According to MS1, the (11-20) surface of CGaTi2 (R-3m) (6.1 Å film) has a work function of 3.27 eV. At the r²SCAN+D3(BJ)-ATM level, the (100) surface of AlCuPd2 (I4/mmm) (6.0 Å film) shows a work function of 4.61 eV. At the DFT (LDA) level, the (0001) surface of CoAl3 (P63/mmc) (15.0 Å film) shows a work function of 3.78 eV. According to rMS-RPBEl, the (110) surface of AgAuCaY (F-43m) (5.0 Å film) has a work function of 2.70 eV. At the optB88-vdW level, the (100) surface of GaIr2LaTi (I-4m2) (4.1 Å film) shows a work function of 3.18 eV. According to DFT-PBEsol, the (110) surface of Ba2IrO6 (Fm-3m) (5.7 Å film) has a work function of 5.19 eV. At the HISS level, a (100)-oriented slab of GeOSc (about 7 Å thick (on the ordered crystal's own axes), with La for the outermost Sc) (remark: doubtful) shows a work function of 2.29 eV. According to DFT-PBEsol, the (100) surface of BaGePdSi2 (I4mm) (4.4 Å film) has a work function of 3.63 eV. At the DFT-r2SCAN level, the (110) surface of Heusler GaMnRu2 (6.3 Å film) (remark: not the ground state) shows a work function of 4.60 eV. At the DFT-HSE06 level, the (100) surface of Al3CoRu2 (P4/nmm) (4.1 Å film) (remark: doubtful) shows a work function of 4.58 eV. According to DFT-HSE06, the (110) surface of Au5Ta (C2/m) (5.6 Å film) has a work function of 4.79 eV. At the SG4 level, the (110) surface of CaGa2Mg (Fm-3m) (7.3 Å film) shows a work function of 3.59 eV. According to r²SCAN+rVV10, an isolated sheet of Co2MnSe6 (C2/m) (2 layers) has a work function of 5.63 eV. According to DFT-HSE06, the (110) surface of AlInPd2 (P4/mmm) (8.6 Å film) has a work function of 4.61 eV. At the DFT-HSE06 level, the (100) surface of LaOSn (P4/nmm) (4.0 Å film) (remark: doubtful) shows a work function of 3.36 eV. At the rev-vdW-DF2 level, the (100) surface of BaPtIn3 (I4mm) (9.5 Å film) shows a work function of 3.76 eV. At the TASK level, the (110) surface of MnAl4 (I4/m) (13.2 Å film) (remark: doubtful) shows a work function of 4.07 eV. According to DFT-r2SCAN, a (10-10)-oriented slab of Ba2S3Y (about 14 Å thick (on the ordered crystal's own axes), with Pb for the outermost Ba) has a work function of 3.74 eV. At the DFT (LDA) level, the (11-20) surface of Ti2CAs (R-3m) (6.3 Å film) shows a work function of 4.32 eV. At the DFT-PBEsol level, the (11-20) surface of Sc2TeSe (P63/mmc) (5.8 Å film) shows a work function of 3.26 eV. According to r²SCAN+D3(BJ), an isolated sheet of MoReS4 (Pmmn) (1 layer) has a work function of 4.56 eV. According to DFT-r2SCAN, the (100) surface of Pt4ZnAl3 (I4/mmm) (6.0 Å film) has a work function of 4.82 eV. At the r²SCAN+rVV10 level, the (001) surface of B3FeMn (Cmcm) (7.4 Å film) shows a work function of 5.26 eV. According to N12, the (010) surface of CoPt5 (Cmmm) (17.4 Å film) has a work function of 5.21 eV.